DFT results

VTaCSe₂ (space group P3m1, no. 156), +1.5% biaxial strain parallel to (11-20), zero out-of-plane strain | HSE06+D3(BJ) (remark: without LO-TO splitting) | maximum zone-center phonon frequency (no LO-TO splitting): 621 cm-1
In4Ga2N3As3 (space group P3m1) | HSEsol | calculated band gap: 0.0 eV
LiCuGa2Se2S2 (space group C2), +2.4% biaxial strain in the (010) plane, other dimensions held | hybrid DFT (HSE06) (remark: without LO-TO splitting) | maximum zone-center phonon frequency (no LO-TO splitting): 331 cm-1
ordered Mg₀.₅Cd₀.₅S₀.₅Se₀.₅ (space group Pmm2, no. 25) | vdW-DF-cx | volume: 26 Å3/atom
Ba4Sc4As3P (space group I4mm) | DFT-PBEsol | bulk modulus: 24 GPa
MnPd₇ (space group Fm-3m, no. 225) | hybrid DFT (HSE06) (remark: not the ground state) | density of states within about 0.2 eV of the Fermi energy: 0.546 states/eV per atom | modulus of rigidity (Hill average): 54.94 GPa | Hill-averaged Young's modulus: 148.2 GPa | elastic stiffness coefficient c11: 209.8 GPa | elastic stiffness coefficient c12: 140.7 GPa | elastic stiffness coefficient c44: 74.99 GPa
Li2Ba2ZrS5 (space group C2/m), +1% biaxial strain in the (001) plane, other dimensions held | DFT-PBEsol | lowest zone-centre optic mode frequency (negative when imaginary): 23.87 cm-1
GeCu₂O₄ (space group Fddd, no. 70), +2% biaxial strain parallel to (110), zero out-of-plane strain | DFT (r2SCAN) | calculated band gap: 0.9 eV
ordered Mg₀.₁₂₅Zn₀.₈₇₅O (space group P3m1, no. 156), (0001) plane strained biaxially by -1.5% | rigid-ion Morse (force field) | volume: 12 Å3/atom
Au₄Al₃ (space group I4/mmm, no. 139) | DFT (r2SCAN) | ΔE_f: -0.4 eV/atom
NbPtGa (space group F-43m, no. 216) | DFT (LDA) | ν (Hill average): 0.329 | longitudinal wave speed c_L in a polycrystal: 5.098 km/s | polycrystalline transverse sound velocity: 2.571 km/s | elastic Debye temperature θ_D: 330.4 K
Ba₂Au₃Pb (space group Pmm2, no. 25) | DFT (r2SCAN) | bulk modulus: 43 GPa
ordered Ba₀.₇₅Ca₀.₂₅S (space group P4/mmm, no. 123), at the lattice parameters of Ba₃CaSe₄ | r2SCAN+D3(BJ) | one-third of the trace of the high-frequency dielectric tensor: 4.252 | directionally averaged long-wavelength refractive index: 2.062 | birefringence n_∥ − n_⊥ relative to the optic axis: 0.001
wurtzite BeSe (space group P63mc) | HSE06+D3(BJ) | calculated band gap: 4.1 eV [expt.: BeSe (adamantine, F-43m): band gap = 4.3 eV (300 K)]
BaVNiSb₂ (space group I-4m2, no. 119) | SevenNet-0 (machine-learned potential) | elastic stiffness coefficient c11: 74.01 GPa | elastic stiffness coefficient c12: 47.97 GPa | elastic stiffness coefficient c13: 51.21 GPa | elastic stiffness coefficient c33: 54.94 GPa | elastic stiffness coefficient c44: -6.35 GPa
ordered Sn₀.₁₂₅Si₀.₈₇₅ (space group Cm, no. 8), (001) plane strained biaxially by +1.6% | DFT (r2SCAN) | elastic strain energy: 6.121 meV atom⁻¹ | avg. in-plane stress (+ = tension): 2.765 GPa